First-principles data

With hybrid DFT (HSE06), we obtain for a near-interface Cu_In defect in a-Al2O3/In2O3(001) (bixbyite) (3.7 Å inside the bixbyite In2O3 layer, measured from interface 1) (remark: one site in one model; shallow levels aren't counted) an equilibrium charge state (EF at the VBM of bixbyite-phase In2O3) of 0.00 e and a thermodynamically stable charge state q at EF = Ec of bixbyite In2O3 of -1 e.